First-principles data

With r2SCAN+rVV10, we obtain for monoclinic SnInSiSb (Pc) a mean atomic volume of 31.4 Å3/atom. With DFT (r2SCAN), we obtain for triclinic IrLi$_2$TeSe$_5$ (P$\bar{1}$) a mean atomic volume of 21.8 Å3/atom. Calculations on HfV2O5 (P21/c) with r2SCAN+U+rVV10 yield a mass density of 6.85 g/cc and a decomposition energy (negative if stable) of 32 meV per atom. Calculations on tetragonal MnMgO$_2$ (I4$_1$/amd) with r2SCAN+U yield a total magnetic moment per atom of 0.00 μB per atom. With DFT (r2SCAN), we obtain for monoclinic IrAlSr$_2$S$_5$ (P2$_1$/c) a formation energy of -1.54 eV atom⁻¹. Calculations on a (0001) slab of hexagonal NiCo$_5$ (P$\bar{6}$2m) with DFT (r2SCAN) yield a specific surface energy of 2.27 J/m^2. Calculations on Ga4AlAs5 (R3m) with a photovoltaic cell's simulation (drift-diffusion, with HSE06's gap and AMSET on r2SCAN's bands) yield a PCE under solar illumination of 19.6 %, a fill factor under solar illumination of 79 %, a short-circuit current per unit incident power under solar illumination of 307 mA/W and a V$_{oc}$ under sunlight of 0.80 V. With DFT (r2SCAN), we obtain for hexagonal Fe$_5$Mn (P6$_3$mc) a bulk modulus B of 88 GPa. With r2SCAN+rVV10, we obtain for monoclinic SbB$_2$CO$_6$ (P2$_1$/c) a mass density of 2.66 g/cc, a decomposition energy (negative if stable) of 135 meV per atom and a cohesion energy of 5.87 eV atom⁻¹. With r2SCAN+rVV10, we obtain for triclinic Y$_2$SbO$_5$ (P$\bar{1}$) a formation energy of -3.07 eV atom⁻¹. Calculations on a (0 1 1) slab of orthorhombic K$_3$AsTeS$_3$ (Pnma) with DFT (r2SCAN) yield a specific surface energy of 0.20 J/m^2. With r2SCAN+DMFT at 600 K with a fixed double counting, paramagnetic, we obtain for ScNi3H (Pm-3m) (double counting: fixed, bands: r2scan, kelvin: 600) a charge gap of the paramagnetic DMFT solution of 0.0 eV, a m*/m$_{band}$ (DMFT) of 1.11, a max. long-lived local moment m$_z$ (DMFT, PM phase) of 0.00 μ_B and a largest instantaneous local magnetic moment along one axis from DMFT of 0.96 μ_B. Calculations on rhombohedral PdRh$_3$Mn$_3$Hf (R$\bar{3}$m) with DFT (r2SCAN) yield a formation energy of -0.64 eV atom⁻¹. Calculations on a (1 2 1) slab of orthorhombic CdBaAs$_2$ (Imm2) with DFT (r2SCAN) yield a specific surface energy of 0.56 J/m^2. Calculations on monoclinic TaOs$_3$Tl$_4$O$_{12}$ (C2) with r2SCAN+rVV10 yield a mass density of 10.32 g/cc, a decomposition energy (negative if stable) of 19 meV per atom and a cohesion energy of 5.32 eV atom⁻¹. Calculations on tetragonal Fe$_4$Mn$_3$ (I4/mmm) with DFT (r2SCAN) (remark: the magnetic order is undecided) yield a total magnetic moment per atom of 0.54 μB per atom.